{"formula": "Zr6GeSb2", "sg": "P-62m, hexagonal", "xc": "r2SCAN", "single-crystal elastic constant C11 [GPa]": 210, "single-crystal elastic constant C12 [GPa]": 92.9, "single-crystal elastic constant C13 [GPa]": 76.9, "single-crystal elastic constant C33 [GPa]": 187, "single-crystal elastic constant C44 [GPa]": 69.3}